First-principles data

DFT-PBE run on WNbO4 (P2_1/c, No. 14) finished: mean distance d_avg of the 6 nearest atoms from the Nb site = 2.067 Å
DFT-PBE run on HfNbV2O8 (P2, No. 3) finished: mean distance d_avg of the 6 nearest atoms from the Nb site = 2.000 Å
DFT-PBEsol run on Nb2WTiO8 (Pm, No. 6) finished: mean distance d_avg of the 6 nearest atoms from the Nb site = 2.038 Å
DFT-r2SCAN run on Hf3NbO8 (P2/m, No. 10) finished: mean distance d_avg of the 6 nearest atoms from the Nb site = 2.070 Å
PBE+D3(BJ) run on Nb2W3S5Se5 (Cm, No. 8) finished: mean distance d_avg of the 6 nearest atoms from the Nb site = 2.500 Å
DFT-PBE run on Sr2NbTiO6 (I4/m) (remark: doubtful) finished: mean distance d_avg of the 6 nearest atoms from the Nb site = 2.015 Å
DFT-PBE run on BiNbSe4 (Cm, No. 8) finished: mean distance d_avg of the 6 nearest atoms from the Nb site = 2.629 Å
DFT-r2SCAN run on NbWTi2O8 (Cm, No. 8) finished: mean distance d_avg of the 6 nearest atoms from the Nb site = 2.051 Å
DFT (LDA) run on Ni4NbGe3 (Pm) finished: mean distance d_avg of the 6 nearest atoms from the Nb site = 2.604 Å
PBE+D3(BJ) run on Nb2S3Se (Pm, No. 6) finished: mean distance d_avg of the 6 nearest atoms from the Nb site = 2.497 Å
PBE+D3(BJ) run on NbPt3SSe7 (Pm) finished: mean distance d_avg of the 6 nearest atoms from the Nb site = 2.613 Å
DFT-r2SCAN run on HfNbN2 (C2/m, No. 12) finished: mean distance d_avg of the 6 nearest atoms from the Nb site = 2.286 Å